First-principles data

Crystal & System & Theory & Remark & Result \\
\hline
NH$_{2}$/H-terminated AlN(10$\bar{1}$0) (one NH$_{2}$ on each surface Al, one H on each surface N) & band of the scissor of NH2 bonded to Al (mixed with the scissor of NH2 bonded to Hf; 4 modes per cell) at the reacting site before the step N-H* + N-Hf(NH2)3* → (N)2Hf(NH2)2* + NH3 (earlier: HfCl4 binds at N-H and loses Cl as HCl, then NH3 replaces the grafted group's Cl with NH2, releasing HCl (three times)), slab model with a cell area of 0.9 nm² & rev-vdW-DF2 & - & intensity-weighted average harmonic wavenumber 1521 cm^-1 \\
hydroxyl-terminated monoclinic HfO$_{2}$($\bar{1}$11) with 2.3 terminal and 2.3 bridged OH per nm² & band of the C-H stretch of CH3 bonded to C (mixed with the C-H stretch of CH2 bonded to C and Ga; one mode per cell) at the reacting site after the step O-H* + GaEt3 → O-GaEt2* + C2H6, slab model with a cell area of 1.3 nm² & r2SCAN+rVV10 & such values missed their lab check in r2SCAN+rVV10; the product may have lower forms & harmonic frequency ω 3039 cm^-1; anharmonicity-corrected wavenumber (Morse model) 2904 cm^-1; ω$_{harm}$ (D in place of H) 2240 cm^-1 \\
Q³ α-cristobalite SiO$_{2}$(101) surface (4.9 SiOH nm⁻²) & band of the bend of OH bonded to Hf and Si (one mode per cell) at the reacting site before the step O-HfCl3* + H2Se → O-HfCl2(SeH)* + HCl (earlier: HfCl4 binds at O-H and loses Cl as HCl), slab model with a cell area of 1.6 nm² & HSE06-D3(BJ) & such values missed their lab check in r2SCAN+rVV10 & harmonic frequency ω 1125 cm^-1 \\
cubic aluminium arsenide & defect pair of substitutional beryllium on the aluminum site and substitutional oxygen on the arsenic site, charge 0, C3v symmetry, local vibrational mode: the 2nd highest of 7, 2-fold degenerate & r2SCAN meta-GGA & - & harmonic frequency ω 465 cm^-1; harmonic vibrational frequency (64-site supercell, single k-point) 466 cm^-1; harmonic wavenumber after ¹⁶O → ¹⁸O isotopic substitution of the defect's oxygen 446 cm^-1 \\
bare Ru(0001) surface & band of the C-H stretch of CH bonded to two C, Pt and Ru (4 modes per cell) at the reacting site after the step Pt(MeCp)Me3 → C9H15Pt* + H* (Pt(MeCp)Me3 dissociates at a C-H bond of the ring's methyl), slab model with a cell area of 1.0 nm² & r2SCAN+rVV10 & such values missed their lab check in r2SCAN+rVV10; the product may have lower forms & intensity-weighted average harmonic wavenumber 3172 cm^-1; anharmonicity-corrected wavenumber (Morse model) 3042 cm^-1; ω$_{harm}$ (D in place of H) 2346 cm^-1 \\
(0001)-oriented α-Al$_{2}$O$_{3}$ with a hydroxylated surface (15.3 bridging OH sites/nm²) & band of the scissor of CH2 bonded to two C (one mode per cell) at the reacting site after the step O-H* + Ru(EtCp)2 → O-Ru(EtCp)* + EtCpH, slab model with a cell area of 1.4 nm² & rev-vdW-DF2 & such values missed their lab check in r2SCAN+rVV10; the product may have lower forms & harmonic frequency ω 1414 cm^-1 \\
clean Si(001)-2×1 & band of the Ge-B stretch of BH2 bonded to two Ge (the higher in wavenumber of 2 such; one mode per cell) at the reacting site after the step BH3(g) → BH2* + H* (at the two atoms of one dimer (bare Ge and bare Ge)), 2.4 nm² cell & DFT (PBEsol) & the product may have lower forms & harmonic frequency ω 581 cm^-1 \\
β-Si$_{3}$N$_{4}$(0001) with NH$_{2}$ and NH coverages of 6.0 and 6.0 nm⁻² & band of the free N-H stretch of hydrogen-bonded NH2 bonded to Hf and Si (the higher in wavenumber of 2 such; one mode per cell) at the reacting site before the step N-H* + N-Hf(NH2)3* → (N)2Hf(NH2)2* + NH3 (earlier: HfCl4 binds at N-H and loses Cl as HCl, then NH3 replaces the grafted group's Cl with NH2, releasing HCl (three times)), slab model with a cell area of 1.5 nm² & r2SCAN+rVV10 & such values missed their lab check in r2SCAN+rVV10 & harmonic frequency ω 3558 cm^-1; ω$_{harm}$ (D in place of H) 2613 cm^-1 \\